DFT results

formula & symmetry & case & theory & result \\
\hline
ZrNiAl-type LaPdSn & - & - & r²SCAN & plasma frequency ωp 2.1 eV; Fermi velocity vF (rms) 0.41 ×10⁶ m/s; ħω_ln 10 meV; Allen–Dynes root-mean-square phonon frequency ω2 12 meV; λ⟨(ħω)²⟩ 22 meV²; phonon energy at 50% of the integrated e-ph coupling strength λ 11 meV \\
cesium lutetium sulfide CsLuS2 & R-3m, rhombohedral & hole carriers & r²SCAN with spin–orbit coupling & thermoelectric power at 900 K and a carrier density of 1e+18 cm⁻³ 728 uV/K; thermoelectric power at 900 K and a carrier density of 1e+19 cm⁻³ 530 uV/K; thermoelectric power at 900 K and a carrier density of 1e+20 cm⁻³ 336 uV/K; thermoelectric power at 900 K and a carrier density of 1e+21 cm⁻³ 169 uV/K \\